Calculated properties

r2SCAN+rVV10 run on clean GaN(10-10), surface Ga atom (bonded to 3 N, and to C of the adsorbate; 0.1 Å above the adsorbate-free surface's top heavy atom) beside intact adsorbed Pt(MeCp)Me3, coverage = 1.01/nm2 (remark: partly dissociated, with a bond stretched by over 18%; at best metastable, as a reacted form is lower) finished: minimum Ga–N bond length = 1.85 angstrom, maximum bond distance r_max(Ga–N) = 1.99 angstrom, Ga(surface)-C(adsorbate) bond distance = 2.08 angstrom